trigonal Sr3STe2 [P-3m1]
functional: PBEsol
hole mass (harmonic mean over directions): 0.380 m_e
shear modulus (Hill average): 25.06 GPa
Young's modulus (Hill average): 62.35 GPa
elastic constant C11: 70.91 GPa
elastic constant C12: 21.85 GPa

tetragonal zinc titanium nitride [I-42d]
functional: GLLB-SC
hole mass (harmonic mean over directions): 1.077 m_e

monoclinic NaCd2GaSeS3 [Cm]
functional: PBEsol
hole mass (harmonic mean over directions): 0.407 m_e
shear modulus (Hill average): 14.41 GPa
Young's modulus (Hill average): 39.26 GPa
highest zone-centre vibration of the computed cell: 342.7 cm⁻¹
energy of mixing from NaCd2GaS4 and NaCd2GaSe4 in the I-42m structure: 1.819 meV/atom
Poisson's ratio (Hill average): 0.362

LaSb2O4I [P4/mmm]
functional: r2SCAN
hole mass (harmonic mean over directions): 0.595 m_e

rhombohedral Ba2AuO2F [R-3m]
functional: PBEsol+D3
remark: doubtful
hole mass (harmonic mean over directions): 3.354 m_e

Be2ZnCdSe4 [Pm]
functional: r2SCAN+D3(BJ)-ATM
remark: doubtful
hole mass (harmonic mean over directions): 0.696 m_e

monoclinic AgAuInAlS2Se2 [C2]
functional: OFR2
remark: doubtful
hole mass (harmonic mean over directions): 0.988 m_e

Sr3CaS3O [P4/mmm]
functional: rSCAN
hole mass (harmonic mean over directions): 1.078 m_e

monoclinic lead niobium oxide Pb2Nb2O7 [C2/m]
functional: PBEsol
hole mass (harmonic mean over directions): 0.872 m_e

triclinic Sc2Si4O11 [P-1]
functional: r2SCAN+D3(BJ)
remark: doubtful
hole mass (harmonic mean over directions): 5.820 m_e

cubic cesium lithium antimonide Cs2LiSb [F-43m]
functional: vdW-DF-cx
hole mass (harmonic mean over directions): 0.749 m_e

hexagonal yttrium copper lead sulfide Y3CuPbS7 [P63]
functional: r2SCAN+SOC
hole mass (harmonic mean over directions): 0.956 m_e